We ran r²SCAN+D4 on trigonal Si3N2H3Cl11 (P3, No. 143) and found that its D_calc is 1.38 g cm⁻³ and its energy above the lowest-energy combination of other phases is 178 meV atom⁻¹. We ran r²SCAN+rVV10 on monoclinic cesium lead chloride (P21/m, No. 11) and found that its D_calc is 4.32 g cm⁻³, its energy above the lowest-energy combination of other phases is 51 meV atom⁻¹ and its cohesive energy of the solid is 3.35 eV per atom. As measured, CsPbCl3 (cubic perovskite, Pm-3m) has a density of 4.168 g/cm³ (323 K, X-ray). We ran r2SCAN meta-GGA on MnBe2 (Fd-3m) and found that its D_calc is 4.32 g cm⁻³, its energy above the lowest-energy combination of other phases is -118 meV atom⁻¹, its cohesive energy of the solid is 3.85 eV per atom and its density of states at the Fermi energy is 0.19 per eV per atom. Experimentally, MnBe2 (P63/mmc) has a density of 4.494 g/cm³ (X-ray density). When cubic MnVCs2H6 (Fm-3m, No. 225) is calculated with r2SCAN meta-GGA, the D_calc is 4.29 g cm⁻³, the energy above the lowest-energy combination of other phases is 151 meV atom⁻¹ and the cohesive energy of the solid is 2.42 eV per atom. When Ag2FeNbO6 (R3) is calculated with DFT (PBE), the D_calc is 6.04 g cm⁻³, the energy above the lowest-energy combination of other phases is 35 meV atom⁻¹ and the cohesive energy of the solid is 4.87 eV per atom. When orthorhombic OsMn3 (Cmcm, No. 63) is calculated with r2SCAN meta-GGA, the D_calc is 10.72 g cm⁻³, the cohesive energy of the solid is 4.52 eV per atom and the density of states at the Fermi energy is 0.703 per eV per atom. We ran r2SCAN meta-GGA on rhombohedral sodium cyanide (R3m, No. 160) and found that its D_calc is 1.73 g cm⁻³ and its cohesive energy of the solid is 4.70 eV per atom. Experiment gives NaCN (cubic, Fm-3m) a density of 1.6 g/cm³. When triclinic Cs3I3O7 (P1, No. 1) is calculated with r²SCAN+rVV10, the D_calc is 5.05 g cm⁻³ and the cohesive energy of the solid is 3.12 eV per atom. We ran r2SCAN meta-GGA on hexagonal BiHg4Pt3Rb (P6/mmm, No. 191) and found that its D_calc is 13.08 g cm⁻³, its cohesive energy of the solid is 2.60 eV per atom and its density of states at the Fermi energy is 0.44 per eV per atom. We ran r²SCAN+U on cubic MnTlCsCl6 (F-43m, No. 216) and found that its D_calc is 3.69 g cm⁻³ and its energy above the lowest-energy combination of other phases is 85 meV atom⁻¹. We ran r2SCAN meta-GGA on FeS (P42/mnm) and found that its D_calc is 3.87 g cm⁻³, its cohesive energy of the solid is 4.31 eV per atom and its density of states at the Fermi energy is 0.734 per eV per atom. In the lab, FeS (phase not stated) shows a cohesive energy of 792 kJ/mol (heats of formation). In the lab, FeS (troilite, P-62c) shows a density of 4.83 g/cm³ (at STP). When alpha-diselenium dibromide is calculated with r²SCAN+D4, the D_calc is 4.26 g cm⁻³ and the energy above the lowest-energy combination of other phases is -1 meV atom⁻¹. When tetragonal Be2Lu2SiO7 (P-421m, No. 113) is calculated with r2SCAN meta-GGA, the D_calc is 6.92 g cm⁻³, the energy above the lowest-energy combination of other phases is -2 meV atom⁻¹ and the cohesive energy of the solid is 6.81 eV per atom. When CaYIr4Ge4 (P4/mmm) is calculated with r2SCAN meta-GGA, the D_calc is 11.14 g cm⁻³, the energy above the lowest-energy combination of other phases is 9 meV atom⁻¹, the cohesive energy of the solid is 5.80 eV per atom and the density of states at the Fermi energy is 0.31 per eV per atom. When rhombohedral BaCdC2O6 (R-3, No. 148) is calculated with r2SCAN meta-GGA, the D_calc is 4.42 g cm⁻³, the energy above the lowest-energy combination of other phases is 31 meV atom⁻¹ and the cohesive energy of the solid is 5.49 eV per atom. When monoclinic TaLu2RbO6 (P21, No. 4) is calculated with r²SCAN+rVV10, the D_calc is 8.97 g cm⁻³, the energy above the lowest-energy combination of other phases is 36 meV atom⁻¹ and the cohesive energy of the solid is 6.92 eV per atom. When triclinic sodium orthotitanate (P-1, No. 2) is calculated with r2SCAN meta-GGA, the D_calc is 2.70 g cm⁻³, the energy above the lowest-energy combination of other phases is -63 meV atom⁻¹ and the cohesive energy of the solid is 4.57 eV per atom. When tetragonal SnTlCu7 (P4/nmm, No. 129) is calculated with r2SCAN meta-GGA, the D_calc is 9.11 g cm⁻³, the cohesive energy of the solid is 3.58 eV per atom and the density of states at the Fermi energy is 0.395 per eV per atom. When hexagonal Fe3Lu2Si (P63/mmc, No. 194) is calculated with r2SCAN meta-GGA, the D_calc is 9.70 g cm⁻³, the energy above the lowest-energy combination of other phases is 6 meV atom⁻¹, the cohesive energy of the solid is 4.91 eV per atom and the density of states at the Fermi energy is 0.16 per eV per atom. We ran r²SCAN+U on rhombohedral FeNiLaSrO6 (R3, No. 146) and found that its D_calc is 6.37 g cm⁻³, its energy above the lowest-energy combination of other phases is 6 meV atom⁻¹ and its density of states at the Fermi energy is 0.12 per eV per atom. We ran r2SCAN meta-GGA on trigonal strontium metaniobate (P-3c1, No. 165) and found that its D_calc is 4.69 g cm⁻³ and its cohesive energy of the solid is 6.62 eV per atom. When SrNb2O6 (monoclinic, P21/c) is measured, the density is 5.11 g/cm³ (298 K). We ran r²SCAN+rVV10 on HgCrF6 (R-3) and found that its D_calc is 5.88 g cm⁻³, its energy above the lowest-energy combination of other phases is -24 meV atom⁻¹ and its cohesive energy of the solid is 3.57 eV per atom. We ran r2SCAN meta-GGA on tetragonal CuNi2Mn (P4/mmm, No. 123) and found that its D_calc is 8.56 g cm⁻³, its energy above the lowest-energy combination of other phases is 41 meV atom⁻¹, its cohesive energy of the solid is 4.24 eV per atom and its density of states at the Fermi energy is 0.72 per eV per atom. When orthorhombic ScCuBaTe3 (Cmcm, No. 63) is calculated with r2SCAN meta-GGA, the D_calc is 5.88 g cm⁻³, the energy above the lowest-energy combination of other phases is -26 meV atom⁻¹ and the cohesive energy of the solid is 4.16 eV per atom. When tetragonal CoLa2BaO5 (I4/mcm, No. 140) is calculated with r2SCAN meta-GGA, the D_calc is 6.67 g cm⁻³, the energy above the lowest-energy combination of other phases is -9 meV atom⁻¹ and the cohesive energy of the solid is 6.16 eV per atom. We ran r2SCAN meta-GGA on tetragonal MoCuLiO4 (I-4, No. 82) and found that its D_calc is 4.07 g cm⁻³, its energy above the lowest-energy combination of other phases is 61 meV atom⁻¹ and its cohesive energy of the solid is 5.00 eV per atom. We ran DFT (PBE) on rhombohedral Sn2Pd4ZrTm (R-3m, No. 166) and found that its D_calc is 10.22 g cm⁻³, its energy above the lowest-energy combination of other phases is 10 meV atom⁻¹ and its density of states at the Fermi energy is 0.46 per eV per atom. When orthorhombic CdNa2S2 (Pbcn, No. 60) is calculated with r2SCAN meta-GGA, the D_calc is 3.10 g cm⁻³, the energy above the lowest-energy combination of other phases is 24 meV atom⁻¹ and the cohesive energy of the solid is 2.92 eV per atom. We ran r2SCAN meta-GGA on orthorhombic NbLiN2 (Pmma, No. 51) and found that its D_calc is 4.57 g cm⁻³. When tetragonal TiRu2Sb (I4/mmm, No. 139) is calculated with r²SCAN+rVV10, the D_calc is 10.07 g cm⁻³, the energy above the lowest-energy combination of other phases is 82 meV atom⁻¹, the cohesive energy of the solid is 5.76 eV per atom and the density of states at the Fermi energy is 0.41 per eV per atom. We ran r²SCAN+rVV10 on orthorhombic iron oxyfluoride (Pna21, No. 33) and found that its D_calc is 4.80 g cm⁻³, its energy above the lowest-energy combination of other phases is 45 meV atom⁻¹ and its cohesive energy of the solid is 4.99 eV per atom. Experimentally, FeOF (rutile, P42/mnm) has a density of 4.55 g/cm³ (single crystal, X-ray density, X-ray cell). When ReNiOs (P21/m) is calculated with r2SCAN meta-GGA, the D_calc is 18.45 g cm⁻³, the energy above the lowest-energy combination of other phases is 2 meV atom⁻¹, the cohesive energy of the solid is 6.85 eV per atom and the density of states at the Fermi energy is 0.50 per eV per atom.